First-principles data

r²SCAN+D3(BJ) gives the (110) face of TiVO4 (space group C222_1, orthorhombic) (4.6 Å thick film) (remark: doubtful: it includes the strain energy of another functional's geometry) a specific surface energy of 0.81 J/m². r2SCAN gives Ag3In2Sn2 (space group C2/m, monoclinic) a minimum interatomic distance of 2.862 Å. r2SCAN predicts that a neutral scandium monovacancy (14-fold site) in Sc2NiAl (space group Pmm2, orthorhombic) (32-atom simulation cell) has a maximum host-atom displacement of 0.556 Å. rVV10 gives a nanosheet of HfZr2Se2Te4 (space group Cm, monoclinic) (1 monolayer) a formation energy per atom of -0.86 eV/atom. r2SCAN predicts that the (100) face of FeCoPt (space group I4mm, tetragonal) (4.0 Å thick film) has a workfunction of 4.51 eV. HISS gives a neutral P-on-Se antisite (site 1 of 2) in Sc4PSe2S (space group P2/m) (32-atom cell) a DOS near EF (about ±0.4 eV) of 0.343 states/eV per atom. rev-vdW-DF2 predicts that strontium at the indium position in β-InSe (site fraction 1/16) has an energy of substitution of -0.64 eV. HISS gives RbMnBr3 (space group P6_3/mmc, hexagonal) (remark: not the ground state) a C11 of 24.96 GPa, a C12 of 8.86 GPa, a C13 of 4.55 GPa, a C33 of 38.70 GPa, a C44 of -3.02 GPa and a maximum spin magnetic moment on a single atom of 4.685 μB. Measurements on RbMnBr3 (P63/mmc) find an ordered moment of 3.6 μB (CsNiCl3 type, for Mn, extrapolated to 0 K, neutron diffraction). LDA predicts that Ag substituting for Ni in VNiP (space group P-62m) (1 in 9) (remark: doubtful: the average over energy may be far from the value at the Fermi level itself, and can even change the other way) has a DOS near EF (about ±0.4 eV) of 0.945 states/eV per atom. MACE-MPA-0 (machine-learned potential) gives mercury at the silver position in Ca2Mg3Ag (space group P6_3/mmc, hexagonal) (site fraction 1/6) an energy of substitution of -0.36 eV. PBEsol predicts that the (100) face of YFeIrSi2 (space group I-4m2, tetragonal) (4.0 Å thick film) has a DOS near EF (about ±0.2 eV) of 0.887 states/eV per atom, a spin polarization P close to the Fermi level of -16.90 % and a maximum spin magnetic moment on a single atom of 2.210 μB. r2SCAN gives Ge substituting for As (next to 1 As, 2 Co and 1 Fe) in FeCoAs4 (space group P2/m) (1 in 16) (remark: doubtful: the average over energy may be far from the value at the Fermi level itself, and can even change the other way) a DOS near EF (about ±0.4 eV) of 0.209 states/eV per atom. r2SCAN gives a neutral iridium-on-nickel antisite defect in MgIr4NiGa2 (space group P4/mmm, tetragonal) (32-atom simulation cell) a DOS near EF (about ±0.4 eV) of 0.431 states/eV per atom, a spin polarization P close to the Fermi level of -23.58 %, a net spin magnetic moment per cell of 6.489 μB and a maximum spin magnetic moment on a single atom of 1.154 μB. HSE06 predicts that a neutral palladium-on-silver antisite defect in NbPd9Ag2 (space group P4/mmm, tetragonal) (relative to the pure elements, supercell of 24 atoms) (remark: doubtful: it includes the strain energy of another functional's geometry) has an energy of formation of 0.01 eV. r2SCAN predicts that a neutral Sr interstitial in SrInBi2 (space group P4/mmm) (32-atom cell) has a maximum host-atom displacement of 3.434 Å. PBEsol+DMFT predicts that ruthenium at the platinum position in L12 MnPt3 (space group Pm-3m, cubic) (site fraction 1/24) has a max. long-lived d moment (PM state) of 3.941 μB and a largest instantaneous d-electron local moment of 4.049 μB. LDA predicts that CaMgAgGaSe4 (space group I-4, tetragonal) has an electron band mass of 0.15 m_0. PBEsol predicts that a neutral carbon self-interstitial in CeCr2CSi2 (space group P4/mmm, tetragonal) (24-atom simulation cell) has a maximum host-atom displacement of 0.153 Å. PBEsol predicts that PdPtSe4 (space group P2_1/c, monoclinic) has a cell volume per atom of 19.2 Å3/atom. HSE06 predicts that the (10-10) face of MgScNi (space group P-62m, hexagonal) (18.2 Å thick film) has a workfunction of 3.24 eV. HSE06 predicts that Cs2ScAgF6 (space group Fm-3m) has a calculated width of the largest electronic gap close to EF of 5.718 eV and a calculated HOMO-LUMO gap of 5.718 eV. PBEsol gives PtZnIn (space group F-43m) a DOS near EF (about ±0.2 eV) of 0.396 states/eV per atom, a mean magnitude of the group velocity on the Fermi surface of 10.28 10⁵ m/s, a Voigt–Reuss–Hill shear modulus of 16.82 GPa, a Hill Young's modulus EH of 48.08 GPa, a C11 of 133.8 GPa and a C12 of 103.8 GPa. r2SCAN predicts that a neutral Sc vacancy (14-fold site) in Sc3PdO (space group Cmcm) (30-atom cell) has a DOS near EF (about ±0.4 eV) of 0.764 states/eV per atom. HSE06 gives ordered Cd0.8Zn0.2Se0.6S0.4 (space group C2, monoclinic) a formation energy per atom of -0.77 eV/atom. WC gives the (111) face of Nb (space group Fd-3m, cubic) (6.6 Å thick film) a calculated band-gap energy of 0.00 eV. When bulk Nb (Im-3m) is measured, the band gap is 0 eV (a metal, no gap). optB88-vdW gives the (100) face of TaGa2Al (space group I4/mmm, tetragonal) (3.8 Å thick film) (remark: doubtful: it includes the strain energy of another functional's geometry) a specific surface energy of 1.67 J/m². HSE06 predicts that the (101) face of Li4IrO4 (space group I4/m, tetragonal) (9.8 Å thick film) (remark: not the ground state; doubtful: two programs disagree under PBEsol) has a calculated band-gap energy of 2.52 eV. HSE12s predicts that the (001) face of KNaZnSe2 (space group C2/c, monoclinic) (5.4 Å thick film) has an ionization potential (IP) of 5.18 eV. PBEsol gives the (110) face of BeCN2 (space group I-42d, tetragonal) (8.1 Å thick film) an electron affinity (EA) of 2.26 eV. rVV10 gives chlorine at the oxygen position (4-fold site) in CaIrO3 (space group Cmcm, orthorhombic) (site fraction 1/18) a DOS near EF (about ±0.4 eV) of 0.536 states/eV per atom. r²SCAN+D3(BJ)-ATM predicts that V2MoAu (space group P4/mmm) has a DOS near EF (about ±0.4 eV) of 1.035 states/eV per atom. PBEsol predicts that Hf2Ti2C3N (space group R-3m, rhombohedral) has a DOS near EF (about ±0.2 eV) of 0.241 states/eV per atom.